Computed values

| formula | symmetry | case | theory | remark | result |
|---|---|---|---|---|---|
| InGeTe2 | Fd-3m | - | BEEF-vdW | - | average DOS within approximately ±0.4 eV of the Fermi level 0.407 states/eV per atom |
| V4Fe5Ge | P4/mmm | - | DFT (r2SCAN) | doubtful | cell volume per atom 12.5 Å3/atom |
| Os4FeGa5 | P4/mmm | +1.6% biaxial strain in the (110) plane | r²SCAN+SOC | - | total magnetic moment per atom 0.22 μ_B/atom |
| Na2SeCl2Br4 | I4/m | - | DFT (PBEsol) | - | conduction-band effective mass 0.80 m₀ |
| C6I2N4Se2 | P2_1/c | at 6 GPa | HSE06+D3(BJ) | - | calculated VBM–CBM gap 0.00 eV |
| Li3TaSSe3 | R3m | - | DFT (r2SCAN) | - | calculated smallest direct gap 3.342 eV |
| Li2CaMgBr6 | R3 | - | hybrid DFT (HSE06) | - | cell volume per atom 26.2 Å3/atom |
| Sc5AgS8 | F-43m | - | DFT (PBEsol) | - | conduction-band effective mass 0.60 m₀ |